{"compound": "gas-phase reaction IrCp(C2Me2)(CO) → IrCp(CO) + butyne", "system": "C2Me2: 2-butyne, butyne: 2-butyne", "method": "ωB97M-V//PBE0-D3(BJ)", "remark": "not checked against measurements; a ground state's spin is unsure", "enthalpy of bond dissociation at 298 K [kJ/mol]": 230.8, "ΔGr at 298 K and 1 bar [kJ/mol]": 174, "ΔGr at 500 K and 1 bar [kJ/mol]": 135, "ΔGr at 700 K and 1 bar [kJ/mol]": 96}
{"compound": "2L SnSe2 with antiparallel AbC-AcB stacking order", "system": "anions in capital letters, lowest plane first, gate-doped equally from both sides, carrier distribution at 300 K, atoms not allowed to move", "method": "LDA", "remark": "not checked against measurements", "fractional carrier population of layer 1 from the bottom at a p-type doping of 3×10¹³ cm⁻²": 0.57, "fractional carrier population of layer 2 from the bottom at a p-type doping of 3×10¹³ cm⁻²": 0.43, "fractional carrier population of layer 1 from the bottom at a p-type doping of 1×10¹³ cm⁻²": 0.59, "fractional carrier population of layer 2 from the bottom at a p-type doping of 1×10¹³ cm⁻²": 0.41, "fractional carrier population of layer 1 from the bottom at a p-type doping of 0.3×10¹³ cm⁻²": 0.60, "fractional carrier population of layer 2 from the bottom at a p-type doping of 0.3×10¹³ cm⁻²": 0.40}
{"compound": "SiF3/Mo(111)", "method": "rev-vdW-DF2", "remark": "this method missed its lab check", "formation energy E_f with respect to gaseous HF, SiH4 and H2 [eV]": -5.58}
{"compound": "tantalum", "space_group": "Im-3m", "system": "free-standing (110) nanofilm (thickness 1.4 nm), 6 monolayers, 300 K, transport along [001]", "method": "r2SCAN", "remark": "not checked against measurements", "ballistic electrical conductance per unit transverse length [G₀/nm]": 29.4, "ballistic conductance normalised to cross-sectional area [×10¹⁵ S/m²]": 1.62, "bulk-normalized ballistic conductance per area": 0.920, "conductivity ratio σ/σ_bulk assuming equal, constant relaxation times": 0.852}
{"compound": "substrate-free HfO2 film 2 cation layers thick, cut parallel to the (010) plane of the antipolar Pbca crystal", "system": "10.0 x 5.2 x 5.0 Å reference cell for hkl, uncovered surfaces", "method": "r2SCAN+rVV10", "remark": "not checked against measurements; the film left that phase as it relaxed, and what it became depends on the search", "d_1,2 (cation layers numbered from the surface, mean of both surfaces) [Å]": 2.303}
{"compound": "intact O2 molecule in the interstitial space of amorphous In–Ga–Zn oxide (In/Ga/Zn = 2/1/1)", "system": "site beside a cavity, triplet O2 when q = 0, no metal–O bond at either end", "method": "HISS", "remark": "a learned potential made the glass; not checked against measurements, and a related check on crystals missed; one site in one model", "(0/-2) thermodynamic transition level below the conduction band edge [eV]": 0.29, "(0/-1) thermodynamic transition level below the conduction band edge [eV]": 0.51, "(-1/-2) thermodynamic transition level below the conduction band edge [eV]": 0.07}
{"compound": "substitutional Sb on one Si site 2.5 Å below the Si-terminated (112) surface of tetragonal MoSi2", "method": "RPBE on rescaled rev-vdW-DF2 geometries", "remark": "the same calculation in rev-vdW-DF2 missed its lab check on pure metals", "substitutional impurity formation energy (μ_Sb set by gaseous SbH3 minus 3/2 H2, μ_Si by bulk solid Si) [eV]": 1.11, "energy of segregation from the corresponding site 4.4 Å deep to this site (negative if favorable) [eV]": 0.28}
{"compound": "Rh(CH3NC(CH3)NCH2)(CO)2* on Rh(111)", "method": "rev-vdW-DF2", "remark": "a bond is so stretched that an adsorbate may be little more than its pieces; a ligand is bound by another atom than usual", "q_Bader(ads) [e]": -0.61, "adsorbate-induced work function change, one adsorbate per 1.57 nm² [eV]": -0.55, "largest harmonic frequency of the adsorbed species [cm⁻¹]": 3028}
{"compound": "tetragonal (P42/nmc) ZrO2 with uncompensated O vacancies on 3.12% of the O sites", "system": "Zr32O62 supercell in its lowest-energy orientation, clamped to the 0% biaxially strained (001) plane of the polar phase", "method": "r2SCAN+rVV10", "remark": "not checked against measurements", "min(apc, bpc, cpc) [Å]": 5.063, "intermediate pseudocubic lattice constant [Å]": 5.069, "length of the longest pseudocubic cell edge [Å]": 5.269}
{"compound": "beta-silicon nitride", "system": "O_N–Va_N center, charge +1, spin 1/2, on the N site with 3 Si at a mean 1.73 Å and the N site with 3 Si at a mean 1.74 Å, about Cs symmetry, nucleus: N with 3 Si at 1.71 to 1.73 Å, 2.79 Å from the atom with the most spin", "method": "HSE06", "remark": "this charge is never the stable one", "p-orbital spin population in the atom's PAW sphere [electrons]": 0.086}
{"compound": "initially bare Cu(100), after adsorbing 7.9 N per nm²", "system": "reaction N(g) → N(surface), 1.01 nm² cell", "method": "rev-vdW-DF2//r2SCAN+rVV10", "remark": "r2SCAN+rVV10 missed its lab check", "avg. reaction energy, zero to current coverage [eV]": -4.80}
{"compound": "TiAlN2", "space_group": "I41/amd", "system": "Ni_i, alloy with ordered site occupancies", "method": "PBEsol on r2SCAN geometries", "remark": "not checked against measurements", "heat of solution of Ni from bulk nickel [eV]": 6.00}
{"compound": "IrCuB", "space_group": "Fdd2", "system": "crystal structure from r2SCAN, cell edges c, a, b in order of increasing length", "method": "LAK", "ballistic conductance per unit area across the (001) plane [×10¹⁵ S/m²]": 0.202, "ballistic conductance per unit area across the (100) plane [×10¹⁵ S/m²]": 0.155, "ballistic conductance per unit area across the (010) plane [×10¹⁵ S/m²]": 0.176, "ballistic conductance per unit area across the (110) plane [×10¹⁵ S/m²]": 0.175, "ballistic conductance per unit area across the (101) plane [×10¹⁵ S/m²]": 0.193, "ballistic conductance per unit area across the (011) plane [×10¹⁵ S/m²]": 0.200}
{"compound": "zinc-blende InP", "space_group": "F-43m", "system": "H on P's site, charge +2, H relaxed off the site, no free-carrier scattering, 1e20 defects/cm³", "method": "PBEsol (partly with r2SCAN force constants) + T-matrix and Boltzmann transport", "remark": "the same calculation in r2SCAN missed its lab check on dopants that give free carriers; the defect's scattering is probably a little low", "defect contribution to the mean phonon scattering rate at 0.5 THz [ns⁻¹]": 0.51, "defect contribution to the mean phonon scattering rate at 1 THz [ns⁻¹]": 23, "defect contribution to the mean phonon scattering rate at 1.5 THz [ns⁻¹]": 110, "defect contribution to the mean phonon scattering rate at 2 THz [ns⁻¹]": 77, "defect contribution to the mean phonon scattering rate at 3 THz [ns⁻¹]": 150}
{"compound": "two-layer vdW heterostructure stacked AbA CbC with WSe2 beneath MoSSe (Se-Mo-S from the bottom)", "system": "stacking notation starts at the bottom, capitals mark anions, common in-plane lattice imposed on the layers", "method": "optB86b-vdW", "remark": "not checked against measurements; sensitive to the choice of valence shells", "ΔE relative to AbA BaB stacking [meV per unit cell]": 26.40, "vertical distance between the nearest atomic planes of adjacent layers [Å]": 3.326}
{"compound": "gas-phase reaction NiCp2 + H2 → NiCpH + CpH", "method": "ωB97M-V//PBE0-D3(BJ)", "remark": "not checked against measurements; oxidative addition wasn't searched", "single-step enthalpy of the transition state relative to separated reactants at 298 K [kJ/mol]": 162.5, "one-step Gibbs free energy barrier at 298 K and 1 bar relative to the separated reactants [kJ/mol]": 190, "one-step Gibbs free energy barrier at 500 K and 1 bar relative to the separated reactants [kJ/mol]": 210, "one-step Gibbs free energy barrier at 700 K and 1 bar relative to the separated reactants [kJ/mol]": 231}